| formula | space group | system | method | remark | result |
|---|---|---|---|---|---|
| clean Si(001)-(2×1) surface | - | band of the antisymmetric Si-H stretch of SiH2 bonded to Si (one mode per cell) at the reacting site after the step Si2H6(g) → Si2H5* + H* (at the two atoms of one dimer (bare Si and bare Si)), 2.4 nm² cell | rev-vdW-DF2 | the product may have lower forms | ν̃_harm 2146 1/cm |
| 4H-CSi | - | complex formed by scandium incorporated on the silicon sublattice and interstitial carbon, 4H polytype, charge -2, Cs symmetry, local vibrational mode: the highest of 3, mainly a stretch of C-C | PBEsol at r²SCAN's lattice | - | ν_harm 1475 1/cm |
| corundum (Al₂O₃) | - | complex formed by hafnium incorporated on the aluminum sublattice and a hydrogen interstitial, charge -1, C1 but nearly C3 symmetry, local vibrational mode: the highest of 3, mainly a stretch of Hf-H | r2SCAN meta-GGA | - | ν_harm 2365 1/cm; harmonic LVM frequency ω after D-for-H substitution at the defect 1682 1/cm |
| gaseous SbFBr2 | - | name: dibromofluoroantimony | ωB97X-D3(BJ) | - | harmonic normal-mode frequency no. 1 of 6 counted from the lowest 87 1/cm; harmonic normal-mode frequency no. 2 of 6 counted from the lowest 151 1/cm; harmonic normal-mode frequency no. 3 of 6 counted from the lowest 164 1/cm; harmonic normal-mode frequency no. 4 of 6 counted from the lowest 276 1/cm; harmonic normal-mode frequency no. 5 of 6 counted from the lowest 283 1/cm; harmonic normal-mode frequency no. 6 of 6 counted from the lowest 634 1/cm |
| monoclinic GaInO₄Zn | P2/m | complex formed by nitrogen incorporated on the oxygen sublattice and a zinc-on-gallium antisite, Ga and Zn ordered in rows, charge +3, C1 symmetry, local vibrational mode: the 3rd highest of 3, mostly of atoms other than the defect's N | r2SCAN meta-GGA | its lab check passed, but had no case like this; may lie within the host's longitudinal optical band | ν_harm 727 1/cm; localised-mode wavenumber in the harmonic approximation for ¹⁵N rather than ¹⁴N on the defect's N site 725 1/cm |
| AlN(10-10), with one F on each top Al and one H on each top N | - | band of the bend of NH bonded to three Al (12 modes per cell), 0.9 nm² cell | r²SCAN+rVV10 | - | harmonic band position averaged over modes with intensities as weights 938 1/cm; harmonic wavenumber with deuterium substituted for hydrogen 723 1/cm |
| gaseous SbF2Br⁺ | - | doublet, cation of: bromodifluoroantimony | ωB97X-D3(BJ) | - | harmonic normal-mode frequency no. 1 of 6 counted from the lowest 85 1/cm; harmonic normal-mode frequency no. 2 of 6 counted from the lowest 118 1/cm; harmonic normal-mode frequency no. 3 of 6 counted from the lowest 172 1/cm; harmonic normal-mode frequency no. 4 of 6 counted from the lowest 223 1/cm; harmonic normal-mode frequency no. 5 of 6 counted from the lowest 696 1/cm; harmonic normal-mode frequency no. 6 of 6 counted from the lowest 715 1/cm |
| monoclinic HfO₂ | - | complex formed by sulfur incorporated on the oxygen sublattice and strontium incorporated on the hafnium sublattice, charge +4, at a 3-fold site of O, C1 symmetry, local vibrational mode: the 2nd highest of 3, mainly a stretch of O-S | PBEsol at r²SCAN's lattice | its lab check passed, but had no case like this | ν_harm 870 1/cm |
| bare Ru(0001) | - | band of the bend of CH bonded to two C and Ru (mixed with the C-C stretch of CH bonded to two C and Ru; the 2nd highest in wavenumber of 7 such; one mode per cell) at the reacting site after the step aniline → NHPh* + H* (aniline dissociates at a bond to H), 1.0 nm² cell | rev-vdW-DF2 | such values missed their lab check in r2SCAN+rVV10; the product may have lower forms | ν̃_harm 1341 1/cm |
| (0001) face of beta-Si₃N₄ carrying 6.0 NH₂ sites and 6.0 NH sites per nm² | - | band of the wag of NH2 bonded to Mo (mixed with the Mo-N stretch of NH2 bonded to Mo; one mode per cell) at the reacting site after the step N-MoCl4* + NH3 → N-MoCl3(NH2)* + HCl (earlier: MoCl5 binds at N-H and loses Cl as HCl; one surface proton had also moved), 1.5 nm² cell | r²SCAN+rVV10 | such values missed their lab check in r2SCAN+rVV10; the product may have lower forms; less sure, as it couples to atoms that were held | ν̃_harm 507 1/cm; harmonic wavenumber with deuterium substituted for hydrogen 397 1/cm |
| otherwise H-terminated Ge(110) | - | band of the Ge-H stretch of GeH bonded to three Ge (one mode per cell) at the reacting site before the step SiH4(g) → SiH3* + H* (at two bonded surface atoms (bare Ge and bare Ge)), 1.4 nm² cell | rev-vdW-DF2 | - | ν̃_harm 1924 1/cm |
| alpha-quartz SiO2 | P3221 | interstitial C, charge 0, C1 symmetry, local vibrational mode: the 2nd highest of 2, an asymmetric Si-C-Si stretch, in a phonon gap | RPBE at r²SCAN's lattice | its lab check passed, but had no case like this | ν_harm 996 1/cm |